1. amorphous InGaZnO4 with a low mass density of 5.24 g cm⁻³, Ga atom (with a share of the trapped electrons; neighbours O at 1.88, 1.89 and 1.90 Å; nearest metal Ga at 2.57 Å; 1.6 Å from the defect) at an O vacancy (charge 0; the missing O was bonded to 2 Ga and 2 Zn; nearest metals Ga at 1.5 Å, Ga at 1.6 Å, Zn at 2.5 Å, Zn at 3.3 Å and Zn at 3.6 Å): LAK ΔSCF on r2SCAN geometries (remark: not checked against measurements; a learned potential made the glass) Ga 2p BE shift vs. mean Ga BE of the defect-free film -0.37 eV
2. pyridine adsorbed on Ru(0001), with a quarter layer of O in hcp hollows (2×2), molecular adsorbate, areal density 0.99 nm⁻²: vdW-DF2 (remark: not checked against measurements) adsorption energy (negative if bound) -1.12 eV
3. AuGa2 [Fm-3m, No. 225]: DFT-r2SCAN (remark: not checked against measurements) open-sheet share of the Fermi surface area 93 %, closed electron pocket share of the Fermi surface area 7 %
4. α-aluminum(III) oxide, Au on the Al site, charge +2, atom: Au with 6 O at 1.98 to 2.00 Å, part of the defect: HSE06 ΔSCF on r2SCAN geometries (remark: such values missed their lab check, which had only other elements; the frozen core may make Au's shifts too large) Au 4f BE shift referenced to the gold-on-aluminum defect with charge -2 8.65 eV
5. SiO2 on Si(001) under 1.5% biaxial compression, Si dangling bond (backed by three Si, a centre of the Pb family) near the interface, 0.9 Å deep in Si, measured from interface 1: DFT-HSE06 (remark: one site in one model; shallow levels aren't counted) ground-state charge state in the p-type limit (EF at the Si VBM) 0.00 e, stable defect charge at the n-type limit of the Si gap (EF = E_CBM) -1 e
6. CH3CHNCH3* ⟶ CH3CNCH3* + H* at the Si-terminated (011) facet of RhSi (MnP structure type, lattice constants b < a < c): rev-vdW-DF2 stretched C-H bond length in the TS geometry (bond breaking) 1.45 Å, magnitude of the imaginary frequency at the transition state in the rigid-slab approximation 849 cm^-1, net QTAIM charge on the adsorbate in the transition state -0.96 e, ZPE correction to the forward barrier -0.14 eV
7. oxidation of the Si–Si bond in the silicon cluster model SiH(SiH3)F-SiH3 by HO2⁻ in aqueous solution, 3 more waters included explicitly, 1 mol dm⁻³ etchant, oxidation proceeds stepwise: DLPNO-CCSD(T)/CBS//B3LYP-D4 plus ωB97M-V/SMD solvation (remark: this method missed its lab check; no saddle was found, so a constrained structure stands in for it) Gibbs free energy change at 25 °C from the separated reactants to transition state 1 (Si-O bond-forming step) 26.5 kJ mol⁻¹
8. beta-Ga2O3 [C2/m], Ag on Ga's site, on the 4i site with 6 O neighbours at a mean 2.00 Å: DD-RSH-CAM (remark: this charge state isn't settled) Ag–O nearest-neighbour bond length for charge +2 1.96 Å, Δr(Ag) from the lattice site, q = +2 0.07 Å, Ag–O nearest-neighbour bond length for charge +1 1.96 Å, Δr(Ag) from the lattice site, q = +1 0.04 Å, Ag–O nearest-neighbour bond length for charge 0 2.06 Å, Δr(Ag) from the lattice site, q = 0 0.02 Å
9. low quartz (silicon(IV) oxide), P on the O site, net magnetization 1 μB (q = +2), 2 μB (q = +1), metastable geometry for q = +2: HISS (remark: it has rearranged away from the named sites; the spin is unsure; such values missed their lab check) Franck–Condon shift dFC in charge state +2, from the geometry of charge state +1 2.64 eV, Franck–Condon shift dFC in charge state +1, from the geometry of charge state +2 3.09 eV
10. As(HO2)3(OH)3⁻ (aq), octahedral, singlet, ligand bound by 3 O, protonated at O ×3; ligand, in any protonation state: peroxide: B3LYP-D4/C-PCM with no outer waters shortest As–O(ligand) bond length 1.905 Å, longest bond length from As to the ligand's O 1.930 Å, minimum As–OH bond distance 1.819 Å, greatest arsenic–oxygen distance to coordinated OH⁻ 1.828 Å
11. reaction Ni(EtCp)* → Ni(cyclo[C(CHCH3)CHCHCHCH])* + H* on Ni/Si-terminated NiSi(111): rev-vdW-DF2 (remark: this method puts whole depositions too far uphill) reaction energy at infinite separation of the adsorbed species -0.65 eV
12. monoclinic hafnium(IV) oxide [P2_1/c, No. 14], In on the Hf site, lowest formation energy configuration for each q: DFT-r2SCAN (remark: not checked against measurements) minimum principal component of the elastic dipole tensor, charge state -1, Fermi level at the valence band maximum (positive for expansion) 3.3 eV, intermediate principal value of the force dipole tensor (elastic dipole, positive for dilation of the crystal) in the -1 charge state, EF at the valence band top 3.4 eV, P_max(q = -1, EF = E_VBM), largest eigenvalue of the elastic dipole tensor (positive = expansion) 7.8 eV